Calculated properties

compound  symmetry  system  method  remark  result  experiment
TaMn4Ru  F-43m  +2% biaxial strain in the (111) plane  BEEF-vdW  -  V/N 12.8 Å^3/atom  -
Ni2PtCo  F222, orthorhombic  -  DFT (PBEsol)  -  computed VBM–CBM gap 0.00 eV  -
CuKCs4O2Se  P4/mmm, tetragonal  -  DFT (PBEsol)  -  E_form -1.07 eV/atom  -
LaAlWO6  P312  -  mBEEF  -  electron effective mass m* 1.33 mₑ  -
Ru5TaSi4  P4/mmm, tetragonal  -  DFT (PBEsol)  -  elastic stiffness coefficient c44 68.88 GPa; Voigt-Reuss-Hill Poisson ratio ν_VRH 0.345; longitudinal sound velocity vl (polycrystalline) 6.274 km/s; polycrystalline transverse sound velocity 3.051 km/s; Debye temperature from elastic wave velocities 435.1 K  -
MgCd2S3  P-3m1  -  r2SCAN+D3(BJ)-ATM  -  computed VBM–CBM gap 1.45 eV  -
Mg6GaAl  Amm2  -  DFT (PBEsol)  -  V/N 20.5 Å^3/atom  -
Ga2In2S3Se  R3m, rhombohedral  -  r2SCAN+D3(BJ)  -  a 3.774 Å; unit-cell edge length c 48.15 Å; ρ_calc 4.565 g/cm3; average nearest-neighbor distance ⟨dNN⟩ 2.457 Å; distance from indium to the closest atom in its first coordination shell 2.498 Å; longest In–X distance (X = first-shell neighbor) 2.786 Å  -
NaTlFe2Se4  C2  -  hybrid DFT (HSE06)  -  computed Eg (direct) 1.703 eV; highest spin magnetic moment among all atomic sites 3.454 Bohr magnetons  -
CdPb3Te2S2  Pmmm, orthorhombic  -  r2SCAN+rVV10+SOC  doubtful: the cell and its end members may not have kept one structure  mixing enthalpy with respect to Pmmm Pb3CdS4 and Pmmm Pb3CdTe4 112.0 meV per atom  -
α-quartz SiO2  P3221, trigonal  [0001] axis strained uniaxially by +1%  DFT (r2SCAN)  -  lowest optical-branch frequency at the BZ center (negative for an imaginary mode) 128.3 cm-1; isotropic average of the lattice thermal conductivity tensor at room temperature 6.424 W/mK; lattice contribution to the thermal conductivity normal to the c axis at room temperature 5.055 W/mK; c-axis lattice thermal conductivity at room temperature 9.163 W/mK; κl,avg (300 K, no isotope scattering) 6.439 W/mK  unstrained SiO2 (low quartz, P3121): thermal conductivity = 10.4 W/(m K) (single crystal, along c, 298 K); unstrained SiO2 (quartz, P3121): thermal conductivity = 9 W/(m K) (typical rounded value), thermal conductivity = 0.0621 W/(cm K) (single crystal, in the basal plane, 300 K, recommended values, high purity)
Pb4Te4SeS  P2/m, monoclinic  -  rVV10  -  DOS near EF (about ±0.2 eV) 0.733 states/eV per atom  -
diamond (C)  -  +3% (110) biaxial strain  DFT (r2SCAN)  -  ρ_calc 3.343 g/cm3; average nearest-neighbor distance ⟨dNN⟩ 1.554 Å; distance from carbon to the closest atom in its first coordination shell 1.554 Å; longest C–X distance (X = first-shell neighbor) 1.588 Å; strain along the (110) plane normal -0.306 %  unstrained C (diamond, Fd-3m): density = 3.5 g/cm³ (CVD)
TaZr4TiN6  P4mm  -  DFT (r2SCAN)  -  ρ_calc 8.201 g/cm3; average nearest-neighbor distance ⟨dNN⟩ 2.191 Å; a 3.187 Å; unit-cell edge length c 13.51 Å; average of the 6 shortest interatomic distances from the Ta site 2.230 Å  -
RbKSe  F-43m  -  DFT (PBEsol)  -  V/N 39.6 Å^3/atom  -
CuIr2Mo  I4/mmm, tetragonal  -  hybrid DFT (HSE06)  without LO-TO splitting  maximum zone-center phonon frequency (no LO-TO splitting) 222 cm-1  -